First-principles data

| crystal | space group | theory | result |
|---|---|---|---|
| V2Rh5Ga | Pbam | r²SCAN | nearest neighbours (Rh–Ga) 2.53 Å; nearest neighbours (V–Rh) 2.58 Å |
| CaNiCu2Ga4 | R-3m | r²SCAN | nearest neighbours (Cu–Ga) 2.49 Å; nearest neighbours (Ni–Ga) 2.53 Å; nearest neighbours (Ca–Ga) 3.08 Å |
| chromium disulfide (CrS2) | P-3m1, trigonal | r²SCAN+rVV10 | nearest neighbours (Cr–S) 2.35 Å |
| LaNbMnGe2 | I-4m2 | r²SCAN | nearest neighbours (Mn–Ge) 2.63 Å; nearest neighbours (Nb–Ge) 2.63 Å; nearest neighbours (La–Ge) 3.23 Å |
| BiCsMgPo3 | P2_1/m, monoclinic | r²SCAN+rVV10 | nearest neighbours (Mg–Po) 2.88 Å; nearest neighbours (Bi–Po) 3.05 Å; nearest neighbours (Cs–Po) 3.90 Å |
| Cd3RhY10 | P6_3/mmc, hexagonal | r²SCAN | nearest neighbours (Y–Rh) 2.78 Å; nearest neighbours (Y–Cd) 3.11 Å |
| CaCl5HgK | C2/c, monoclinic | r²SCAN+rVV10 | nearest neighbours (Hg–Cl) 2.49 Å; nearest neighbours (Ca–Cl) 2.65 Å; nearest neighbours (K–Cl) 3.09 Å |
| Bi2O12PdSe4 | P2_1/c, monoclinic | r²SCAN | nearest neighbours (Se–O) 1.69 Å; nearest neighbours (Pd–O) 2.01 Å; nearest neighbours (Bi–O) 2.27 Å |
| La3Rh4Ge4 | I-43m | r²SCAN | nearest neighbours (Rh–Ge) 2.38 Å; nearest neighbours (La–Ge) 3.15 Å |
| Fe3Gd2Si5 | P4/mnc, tetragonal | r²SCAN | nearest neighbours (Fe–Si) 2.32 Å; nearest neighbours (Gd–Si) 2.78 Å |
| RuY2Zn | P4/mmm, tetragonal | r²SCAN | nearest neighbours (Y–Ru) 3.00 Å; nearest neighbours (Y–Zn) 3.00 Å |
| N2S3U2Y | I4/mmm, tetragonal | r²SCAN | nearest neighbours (U–N) 2.26 Å; nearest neighbours (Y–S) 2.69 Å |
| Sm2NiMnO6 | P21/c | r²SCAN+U | nearest neighbours (Mn–O) 1.90 Å; nearest neighbours (Ni–O) 2.03 Å; nearest neighbours (Sm–O) 2.31 Å |
| CsCmSiS4 | Pnma, orthorhombic | r²SCAN+rVV10 | nearest neighbours (Si–S) 2.10 Å; nearest neighbours (Cm–S) 2.80 Å; nearest neighbours (Cs–S) 3.41 Å |
| Cu3O6Ru | R-3, rhombohedral | r²SCAN | nearest neighbours (Cu–O) 1.89 Å; nearest neighbours (Ru–O) 1.95 Å |
| Al2ScSi2 | P-3m1, trigonal | r²SCAN | nearest neighbours (Al–Si) 2.47 Å; nearest neighbours (Sc–Si) 2.84 Å |
| Au3PtZr2 | P4mm, tetragonal | r²SCAN | nearest neighbours (Zr–Au) 2.83 Å; nearest neighbours (Zr–Pt) 2.85 Å; nearest neighbours (Pt–Au) 2.87 Å; nearest neighbours (Au–Au) 2.90 Å |
| CSeTi2 | R3m, rhombohedral | r²SCAN | nearest neighbours (Ti–C) 2.14 Å; nearest neighbours (Ti–Se) 2.62 Å |
| type IV GdKO12P4 | - | r²SCAN | nearest neighbours (P–O) 1.48 Å; nearest neighbours (Gd–O) 2.32 Å; nearest neighbours (K–O) 2.74 Å |
| Sc4Rh2Cu | R-3m | r²SCAN | nearest neighbours (Sc–Rh) 2.73 Å; nearest neighbours (Sc–Cu) 2.80 Å |
| Br4CsSb | P2_1/c, monoclinic | r²SCAN+rVV10 | nearest neighbours (Sb–Br) 2.60 Å; nearest neighbours (Cs–Br) 3.59 Å |
| AsTeY | Pnma, orthorhombic | r²SCAN+rVV10 | nearest neighbours (As–As) 2.60 Å; nearest neighbours (Y–As) 3.01 Å; nearest neighbours (Y–Te) 3.07 Å |
| Cl2Ni2O3Te | P2_1/m, monoclinic | r²SCAN+U+rVV10 | nearest neighbours (Te–O) 1.87 Å; nearest neighbours (Ni–O) 1.97 Å; nearest neighbours (Ni–Cl) 2.32 Å |
| AcCs2Np3O12 | C2/m, monoclinic | r²SCAN+U | nearest neighbours (Np–O) 1.81 Å; nearest neighbours (Ac–O) 2.63 Å; nearest neighbours (Cs–O) 2.91 Å |